cubic Y2O3 (Ia-3), Ca on Y's site next to Hf on Y's site, in its lowest form at each charge by DD-r2SCAN (remark: not checked against measurements) => relaxation volume in charge state -1 with the Fermi level at the valence band maximum -2.8 Å^3, relaxation volume in charge state -1 with the Fermi level at the conduction band minimum -7.5 Å^3
rhombohedral LaAlO3 (R-3c), vanadium (V, which isn't a vacancy) on Al's site, in its lowest form at each charge by HSE06 (remark: rough, as the host's stress is far from linear; not checked against measurements) => relaxation volume in charge state +2 with the Fermi level at the valence band maximum 2.2 Å^3, relaxation volume in charge state +2 with the Fermi level at the conduction band minimum -0.7 Å^3, strain derivative of the defect formation energy, dE_f/dε, for biaxial tension in the (001) plane, q = +2, EF at the VBM -40 meV/%, slope of defect formation energy vs. tensile strain, uniaxial stress along [100], charge +2, Fermi level at the valence band edge -9 meV/%
wurtzite zinc(II) oxide, silver incorporated on the zinc sublattice adjacent to the lithium interstitial, lowest-energy configuration for each charge state by HSE06 (remark: not checked against measurements) => relaxation volume in charge state 0 12.0 Å^3, formation energy sensitivity to equibiaxial tensile strain in the (001) plane for the defect with charge 0, ∂E_form/∂ε -92 meV/%, strain derivative of the defect formation energy for uniaxial stress along [100] (tensile strain positive), charge state 0, minimum over defect orientations -32 meV/%, dE_f/dε for uniaxial stress ∥ [100] (ε > 0 in tension, q = 0, max. over orientations) -23 meV/%
cuprite dicopper oxide, sodium incorporated on the copper sublattice adjacent to zinc incorporated on the copper sublattice, lowest-energy configuration for each charge state by HSEsol (remark: not checked against measurements) => relaxation volume in charge state 0 6.5 Å^3
hexagonal La2O3 (P-3m1), N on O's site next to Zr on La's site, in its lowest form at each charge by HSE06 (remark: not checked against measurements) => relaxation volume in charge state -2 with the Fermi level at the valence band maximum 2.5 Å^3, relaxation volume in charge state -2 with the Fermi level at the conduction band minimum 0.8 Å^3, strain derivative of the defect formation energy, dE_f/dε, for biaxial tension in the (001) plane, q = -2, EF at the VBM -60 meV/%, minimum ∂E_form/∂ε over orientations, uniaxial tension along [100] with lateral relaxation, charge state -2, Fermi level at Ev -79 meV/%, maximum strain derivative of the defect formation energy over orientations, uniaxial tension along [100], charge state -2, Fermi level at the VBM 24 meV/%
wurtzite gallium(III) nitride, tin incorporated on the gallium sublattice adjacent to a native nitrogen interstitial, lowest-energy configuration for each charge state by HSE06 (remark: the pair may not be bound; not checked against measurements) => relaxation volume in charge state +2 with the Fermi level at the valence band maximum 20.2 Å^3, relaxation volume in charge state +2 with the Fermi level at the conduction band minimum 32.4 Å^3, strain derivative of the defect formation energy, dE_f/dε, for biaxial tension in the (001) plane, q = +2, EF at the VBM -486 meV/%, minimum ∂E_form/∂ε over orientations, uniaxial tension along [100] with lateral relaxation, charge state +2, Fermi level at Ev -190 meV/%, maximum strain derivative of the defect formation energy over orientations, uniaxial tension along [100], charge state +2, Fermi level at the VBM -116 meV/%
alpha-Al2O3 (R-3c), Ge on Al's site next to Y on Al's site, in its lowest form at each charge by r2SCAN (remark: not checked against measurements) => relaxation volume in charge state -1 with the Fermi level at the valence band maximum 24.5 Å^3, relaxation volume in charge state -1 with the Fermi level at the conduction band minimum 16.5 Å^3, strain derivative of the defect formation energy, dE_f/dε, for biaxial tension in the (001) plane, q = -1, EF at the VBM -913 meV/%, minimum ∂E_form/∂ε over orientations, uniaxial tension along [100] with lateral relaxation, charge state -1, Fermi level at Ev -336 meV/%, maximum strain derivative of the defect formation energy over orientations, uniaxial tension along [100], charge state -1, Fermi level at the VBM -309 meV/%
zinc-blende InP (F-43m), Cd on In's site next to Si on In's site, in its lowest form at each charge by HSE06 => relaxation volume in charge state 0 -17.4 Å^3, (dE_f/dε_∥)_min over orientations, (001) biaxial strain, tension positive, q = 0 62 meV/%, largest (most positive or least negative) strain derivative of the formation energy among defect orientations, (001) biaxial tension, q = 0 74 meV/%, strain derivative of the defect formation energy for uniaxial stress along [110] (tensile strain positive), charge state 0, minimum over defect orientations 29 meV/%, dE_f/dε for uniaxial stress ∥ [110] (ε > 0 in tension, q = 0, max. over orientations) 36 meV/%
quartz (silicon dioxide) (P3221), carbon incorporated on the silicon sublattice adjacent to hafnium incorporated on the silicon sublattice, lowest-energy configuration for each charge state by DD-r2SCAN (remark: not checked against measurements) => relaxation volume in charge state +1 with the Fermi level at the valence band maximum 14.4 Å^3, relaxation volume in charge state +1 with the Fermi level at the conduction band minimum 35.1 Å^3
rutile stannic oxide (P42/mnm), palladium incorporated on the tin sublattice, lowest-energy configuration for each charge state by HSEsol (remark: not checked against measurements) => relaxation volume in charge state 0 -4.9 Å^3, formation energy sensitivity to equibiaxial tensile strain in the (001) plane for the defect with charge 0, ∂E_form/∂ε 84 meV/%, slope of defect formation energy vs. axial tensile strain, uniaxial stress in the [100] direction, q = 0 17 meV/%
zirconium orthosilicate (I41/amd), bromine interstitial, at the global minimum of its migration energy profile by PBEsol (remark: a rival form or path lies close; not checked against measurements) => relaxation volume in charge state +1 with the Fermi level at the valence band maximum 14.2 Å^3, relaxation volume in charge state +1 with the Fermi level at the conduction band minimum 18.4 Å^3
wurtzite aluminium nitride (P63mc), beryllium incorporated on the aluminum sublattice adjacent to zirconium incorporated on the aluminum sublattice, lowest-energy configuration for each charge state by r2SCAN (remark: not checked against measurements) => relaxation volume in charge state 0 3.7 Å^3, formation energy sensitivity to equibiaxial tensile strain in the (001) plane for the defect with charge 0, ∂E_form/∂ε -153 meV/%, strain derivative of the defect formation energy for uniaxial stress along [100] (tensile strain positive), charge state 0, minimum over defect orientations -56 meV/%, dE_f/dε for uniaxial stress ∥ [100] (ε > 0 in tension, q = 0, max. over orientations) -52 meV/%
ZnTe (F-43m), Sn on Zn's site, in its lowest form at each charge by DD-r2SCAN (remark: not checked against measurements) => relaxation volume in charge state 0 28.7 Å^3, formation energy sensitivity to equibiaxial tensile strain in the (001) plane for the defect with charge 0, ∂E_form/∂ε -83 meV/%, slope of defect formation energy vs. axial tensile strain, uniaxial stress in the [110] direction, q = 0 -41 meV/%
niobium disilicide (P6222), carbon trapped by the niobium vacancy, nearest neighbors of C: 4 Si by r2SCAN (remark: rough, from a coarse k-mesh) => Ω_rel -0.6 Å^3
rutile germanium oxide (P42/mnm), vanadium incorporated on the germanium sublattice, lowest-energy configuration for each charge state by HSE06 (remark: not checked against measurements) => relaxation volume in charge state +1 with the Fermi level at the valence band maximum 1.4 Å^3, relaxation volume in charge state +1 with the Fermi level at the conduction band minimum 9.9 Å^3, strain derivative of the defect formation energy, dE_f/dε, for biaxial tension in the (001) plane, q = +1, EF at the VBM -47 meV/%, slope of defect formation energy vs. tensile strain, uniaxial stress along [100], charge +1, Fermi level at the valence band edge -13 meV/%
platinum dialuminide (Fm-3m), phosphorus interstitial, energetically preferred kick-out site, P on the Pt site with the Pt atom pushed off-lattice, P coordinated by 8 Al by r2SCAN (remark: rough, from a coarse k-mesh) => Ω_rel 6.3 Å^3
tantalum nitride Ta4N3 (I4/mmm), fluorine interstitial, competing low-energy geometry, F_N plus the kicked-out N in an off-lattice position, F coordination: 5 Ta + 4 N, d(F–nearest ideal N site) = 0.66 Å by r2SCAN (remark: rough, from a coarse k-mesh) => Ω_rel 7.3 Å^3
periclase (magnesia), palladium interstitial, at the global minimum of its migration energy profile by PBEsol (remark: not checked against measurements) => relaxation volume in charge state +2 with the Fermi level at the valence band maximum 31.8 Å^3, relaxation volume in charge state +2 with the Fermi level at the conduction band minimum 51.4 Å^3
4H-carborundum, scandium incorporated on the silicon sublattice adjacent to a vacancy on the carbon sublattice, lowest-energy configuration for each charge state by r2SCAN (remark: not checked against measurements) => relaxation volume in charge state 0 5.0 Å^3, formation energy sensitivity to equibiaxial tensile strain in the (001) plane for the defect with charge 0, ∂E_form/∂ε -93 meV/%, strain derivative of the defect formation energy for uniaxial stress along [100] (tensile strain positive), charge state 0, minimum over defect orientations -67 meV/%, dE_f/dε for uniaxial stress ∥ [100] (ε > 0 in tension, q = 0, max. over orientations) 23 meV/%
niobium trialuminide (I4/mmm), phosphorus interstitial, preferred site, P with 5 Al and 3 Nb as neighbors, host Al displaced from regular lattice positions by r2SCAN (remark: rough, from a coarse k-mesh) => Ω_rel 19.8 Å^3
diamond cubic elemental silicon, substitutional gold adjacent to substitutional sulfur, lowest-energy configuration for each charge state by DD-r2SCAN => relaxation volume in charge state -1 with the Fermi level at the valence band maximum 2.0 Å^3, relaxation volume in charge state -1 with the Fermi level at the conduction band minimum 4.7 Å^3, strain derivative of the defect formation energy, dE_f/dε, for biaxial tension in the (001) plane, q = -1, EF at the VBM -16 meV/%, minimum ∂E_form/∂ε over orientations, uniaxial tension along [110] with lateral relaxation, charge state -1, Fermi level at Ev -11 meV/%, maximum strain derivative of the defect formation energy over orientations, uniaxial tension along [110], charge state -1, Fermi level at the VBM -4 meV/%
β-Si3N4 (P63/m), Al on Si's site next to C on N's site, in its lowest form at each charge by DD-r2SCAN (remark: not checked against measurements) => relaxation volume in charge state 0 5.3 Å^3, formation energy sensitivity to equibiaxial tensile strain in the (001) plane for the defect with charge 0, ∂E_form/∂ε -315 meV/%, strain derivative of the defect formation energy for uniaxial stress along [100] (tensile strain positive), charge state 0, minimum over defect orientations -108 meV/%, dE_f/dε for uniaxial stress ∥ [100] (ε > 0 in tension, q = 0, max. over orientations) -66 meV/%
zircon-type hafnium orthosilicate, silicon-on-hafnium antisite defect adjacent to the hydrogen interstitial, lowest-energy configuration for each charge state by r2SCAN (remark: not checked against measurements) => relaxation volume in charge state +2 with the Fermi level at the valence band maximum -4.4 Å^3, relaxation volume in charge state +2 with the Fermi level at the conduction band minimum 3.5 Å^3
ordered Hf0.5Zr0.5O2 (Pc), gallium incorporated on the hafnium sublattice adjacent to tungsten incorporated on the hafnium sublattice, alloy with ordered site occupancies, energetically preferred defect structure taken separately for each charge by HSE06 (remark: not checked against measurements) => relaxation volume in charge state +1 with the Fermi level at the valence band maximum -5.5 Å^3, relaxation volume in charge state +1 with the Fermi level at the conduction band minimum -3.7 Å^3, strain derivative of the defect formation energy, dE_f/dε, for biaxial tension in the (001) plane, q = +1, EF at the VBM 62 meV/%, slope of defect formation energy vs. tensile strain, uniaxial stress along [100], charge +1, Fermi level at the valence band edge -48 meV/%
bromellite (beryllia), potassium interstitial, at the global minimum of its migration energy profile by PBEsol (remark: not checked against measurements) => relaxation volume in charge state +1 with the Fermi level at the valence band maximum 25.3 Å^3, relaxation volume in charge state +1 with the Fermi level at the conduction band minimum 33.0 Å^3
β-gallia (C2/m), nitrogen incorporated on the oxygen sublattice adjacent to zirconium incorporated on the gallium sublattice, lowest-energy configuration for each charge state by DD-r2SCAN (remark: the pair may not be bound; not checked against measurements) => relaxation volume in charge state +2 with the Fermi level at the valence band maximum 11.1 Å^3, relaxation volume in charge state +2 with the Fermi level at the conduction band minimum 25.5 Å^3, strain derivative of the defect formation energy, dE_f/dε, for biaxial tension in the (001) plane, q = +2, EF at the VBM -359 meV/%, slope of defect formation energy vs. tensile strain, uniaxial stress along [100], charge +2, Fermi level at the valence band edge -140 meV/%
baddeleyite-type hafnium dioxide, indium incorporated on the hafnium sublattice adjacent to niobium incorporated on the hafnium sublattice, lowest-energy configuration for each charge state by HSEsol (remark: not checked against measurements) => relaxation volume in charge state -1 with the Fermi level at the valence band maximum 3.6 Å^3, relaxation volume in charge state -1 with the Fermi level at the conduction band minimum 1.7 Å^3
Si2N2O (Cmc21), Al on Si's site next to P on Si's site, in its lowest form at each charge by HSE06 (remark: the pair may not be bound; not checked against measurements) => relaxation volume in charge state -2 with the Fermi level at the valence band maximum 16.0 Å^3, relaxation volume in charge state -2 with the Fermi level at the conduction band minimum -2.6 Å^3, strain derivative of the defect formation energy, dE_f/dε, for biaxial tension in the (001) plane, q = -2, EF at the VBM -282 meV/%, slope of defect formation energy vs. tensile strain, uniaxial stress along [100], charge -2, Fermi level at the valence band edge -83 meV/%
cubic zinc(II) selenide, zinc divacancy, lowest-energy configuration for each charge state by r2SCAN (remark: not checked against measurements) => relaxation volume in charge state -2 with the Fermi level at the valence band maximum -15.3 Å^3, relaxation volume in charge state -2 with the Fermi level at the conduction band minimum -36.4 Å^3, lower bound over defect orientations of the formation energy change per unit tensile biaxial strain in the (001) plane, charge -2, Fermi level at VBM 20 meV/%, max. slope of formation energy vs. (001) biaxial tensile strain across orientational variants of the defect, q = -2, EF = VBM 115 meV/%, minimum ∂E_form/∂ε over orientations, uniaxial tension along [110] with lateral relaxation, charge state -2, Fermi level at Ev 5 meV/%, maximum strain derivative of the defect formation energy over orientations, uniaxial tension along [110], charge state -2, Fermi level at the VBM 91 meV/%
molybdenum monocarbide (P-6m2), F(i) diffusion, F kicks out C and occupies its site en route, highest-energy saddle for three-dimensional diffusion, (4 Mo + 3 C)-coordinated F, host C displaced off-site by r2SCAN (remark: rough, from a coarse k-mesh) => Ω_rel 10.8 Å^3
titanium monocarbide (Fm-3m), phosphorus trapped by the carbon vacancy, nearest neighbors of P: 6 Ti by r2SCAN (remark: rough, from a coarse k-mesh) => Ω_rel 9.2 Å^3
hafnium monocarbide (Fm-3m), fluorine interstitial, ground-state site, kick-out geometry with F on the C site, F neighbors: 6 Hf and 1 C, matrix C shifted off-lattice by r2SCAN (remark: rough, from a coarse k-mesh) => Ω_rel 9.9 Å^3